DFT results

According to B3PW91, CaTaVO6 [Cm] (remark: doubtful: it includes the strain energy of another functional's geometry) has a formation energy referenced to the C2/m phases of CaV2O6 and CaTa2O6 of 35.37 meV atom⁻¹.